According to DFT (PBEsol), cubic ZnPd2In [Fm-3m, no. 225] has a compression modulus of 152 GPa.

According to DFT (PBEsol), Cs2PbF2Br4 [I4/mmm] has an electron band mass of 0.48 m₀.